First-principles data

crystal  system  theory  remark  bond length O-Ga [Å]  bond length O-Mo (to the adsorbate) [Å]
amorphous InGaZnO<sub>4</sub> with 6.9 OH groups/nm²  surface O atom (bonded to Ga, and to Mo of the adsorbate; 0.3 Å above the adsorbate-free surface's top heavy atom) beside the adsorbed product of the step O-MoO2Cl* + H2O → O-MoO2(OH)* + HCl (earlier: MoO2Cl2 binds at O-H and loses Cl as HCl), coverage 0.86 per nm²  r2SCAN+rVV10  one small patch, and a learned potential made the glass; the surface is metastable, as it has a lower form; the product may have lower forms  1.84  1.83